r²SCAN run on AlPtTa (space group F-43m) finished: average Ta vibrational frequency ωav = 151 1/cm, average Pt vibrational frequency ωav = 141 1/cm, average Al vibrational frequency ωav = 297 1/cm
r²SCAN+U+rVV10 run on Br3RbTi (space group P-1) finished: average Rb vibrational frequency ωav = 51 1/cm, average Ti vibrational frequency ωav = 194 1/cm, average Br vibrational frequency ωav = 99 1/cm
r²SCAN run on 2H-CuAlO2 (space group P63/mmc) finished: average Cu vibrational frequency ωav = 174 1/cm, average Al vibrational frequency ωav = 432 1/cm, average O vibrational frequency ωav = 537 1/cm
r²SCAN run on As3SSc4 (space group Cmmm) finished: average Sc vibrational frequency ωav = 200 1/cm, average As vibrational frequency ωav = 178 1/cm, average S vibrational frequency ωav = 234 1/cm
r²SCAN+U run on FeO5Y2 (space group Pnma) finished: average Y vibrational frequency ωav = 178 1/cm, average Fe vibrational frequency ωav = 303 1/cm, average O vibrational frequency ωav = 402 1/cm
r²SCAN run on AlNOZn (space group Pmc2_1) finished: average Zn vibrational frequency ωav = 180 1/cm, average Al vibrational frequency ωav = 446 1/cm, average O vibrational frequency ωav = 472 1/cm, average N vibrational frequency ωav = 605 1/cm
r²SCAN run on WAlB (space group Cmcm) finished: average W vibrational frequency ωav = 166 1/cm, average Al vibrational frequency ωav = 328 1/cm, average B vibrational frequency ωav = 576 1/cm
r²SCAN run on K2Zn3(SeO3)4 (space group C2/c) finished: average K vibrational frequency ωav = 122 1/cm, average Zn vibrational frequency ωav = 174 1/cm, average Se vibrational frequency ωav = 254 1/cm, average O vibrational frequency ωav = 421 1/cm
r²SCAN+U run on FMnO (space group P4_12_12) finished: average Mn vibrational frequency ωav = 278 1/cm, average O vibrational frequency ωav = 434 1/cm, average F vibrational frequency ωav = 297 1/cm
r²SCAN run on cristobalite-type BAsO4 (space group I-4) finished: average B vibrational frequency ωav = 824 1/cm, average As vibrational frequency ωav = 340 1/cm, average O vibrational frequency ωav = 547 1/cm
r²SCAN+rVV10 run on Sc2Te3 (space group R-3) finished: average Sc vibrational frequency ωav = 186 1/cm, average Te vibrational frequency ωav = 102 1/cm
r²SCAN run on CN2Nd2O2 (space group P-3m1) finished: average Nd vibrational frequency ωav = 148 1/cm, average C vibrational frequency ωav = 846 1/cm, average O vibrational frequency ωav = 413 1/cm, average N vibrational frequency ωav = 544 1/cm
r²SCAN run on CoGa2Se4 (space group I-4) finished: average Co vibrational frequency ωav = 179 1/cm, average Ga vibrational frequency ωav = 175 1/cm, average Se vibrational frequency ωav = 153 1/cm
r²SCAN+rVV10 run on GaSe2 (space group P-1) finished: average Ga vibrational frequency ωav = 172 1/cm, average Se vibrational frequency ωav = 144 1/cm
r²SCAN+rVV10 run on Ag2AlMnSe4 (space group I-4) finished: average Ag vibrational frequency ωav = 80 1/cm, average Mn vibrational frequency ωav = 175 1/cm, average Al vibrational frequency ωav = 297 1/cm, average Se vibrational frequency ωav = 142 1/cm
r²SCAN run on SmCuS2 (space group P21/c) finished: average Sm vibrational frequency ωav = 108 1/cm, average Cu vibrational frequency ωav = 114 1/cm, average S vibrational frequency ωav = 244 1/cm
r²SCAN run on L12 Ir3Sc (space group Pm-3m) finished: average Sc vibrational frequency ωav = 239 1/cm, average Ir vibrational frequency ωav = 120 1/cm
r²SCAN run on Hf3N4Ti (space group R-3m) finished: average Hf vibrational frequency ωav = 140 1/cm, average Ti vibrational frequency ωav = 216 1/cm, average N vibrational frequency ωav = 504 1/cm
r²SCAN run on orthorhombic B3BiO6 finished: average Bi vibrational frequency ωav = 97 1/cm, average B vibrational frequency ωav = 839 1/cm, average O vibrational frequency ωav = 578 1/cm
r²SCAN run on GeO8Si3 (space group P3_221) finished: average Ge vibrational frequency ωav = 309 1/cm, average Si vibrational frequency ωav = 602 1/cm, average O vibrational frequency ωav = 533 1/cm
r²SCAN+U run on Ag2FeO8RbV2 (space group P-3) finished: average Rb vibrational frequency ωav = 85 1/cm, average Ag vibrational frequency ωav = 82 1/cm, average Fe vibrational frequency ωav = 231 1/cm, average V vibrational frequency ωav = 406 1/cm, average O vibrational frequency ωav = 411 1/cm
r²SCAN run on Lu3Ga5O12 (space group Ia-3d) finished: average Lu vibrational frequency ωav = 127 1/cm, average Ga vibrational frequency ωav = 253 1/cm, average O vibrational frequency ωav = 465 1/cm
r²SCAN run on HoAsO4 (space group I41/amd) finished: average Ho vibrational frequency ωav = 143 1/cm, average As vibrational frequency ωav = 344 1/cm, average O vibrational frequency ωav = 466 1/cm
r²SCAN run on InIrO4 (space group P2_1/c) finished: average In vibrational frequency ωav = 168 1/cm, average Ir vibrational frequency ωav = 202 1/cm, average O vibrational frequency ωav = 473 1/cm